LiNbO3-type ZnTiO3 (space group R3c) was studied in r2SCANh, where its computed VBM–CBM gap equals 4.20 eV. In the lab, ZnTiO3 (R-3) shows a band gap of 3.06 eV.
Ag2 Ga1 In1 O4 (space group Pmma) was studied in r2SCAN, where its minimum optical phonon frequency ω_min at the Γ point (imaginary modes negative) equals 28.02 cm⁻¹.